Computed values

Q: What does HSE give for a Ni-on-Si substitution (NiSi) in 4H-SiC (4H polytype, charge 0, spin 1, on the hexagonal site of Si, about Cs symmetry, nucleus: Ni with 4 C at 1.95 to 1.97 Å, part of the defect and with the most spin) (remark: transition-metal guests' couplings missed their lab check; the orbital term is left out, and may be large)?
A: The axial ⁶¹Ni hyperfine coupling b (A∥ = a + 2b) is -18.0 MHz.

Task: estimate the PBEsol on HSE06 geometries result for Ni on Ga's site in beta-Ga2O3 (C2/m) (charge 0, spin 1/2, on the Ga site with 6 O at a mean 2.00 Å, about C1 symmetry, nucleus: Ni with 6 O at 1.89 to 2.12 Å, part of the defect and with the most spin) (remark: transition-metal guests' couplings missed their lab check; the orbital term is left out, and may be large).
Answer: axial ⁶¹Ni hyperfine coupling b (A∥ = a + 2b) -66.2 MHz

Task: estimate the HSE result for a Ni-on-Hf substitution (NiHf) in baddeleyite-type HfO2 (charge +2, spin 1, about C1 symmetry, nucleus: Ni with 6 O at 1.84 to 2.01 Å, part of the defect, 1.94 Å from the atom with the most spin) (remark: transition-metal guests' couplings missed their lab check; a lower, rearranged state exists; the orbital term is left out, and may be large).
Answer: axial ⁶¹Ni hyperfine coupling b (A∥ = a + 2b) 0.70 MHz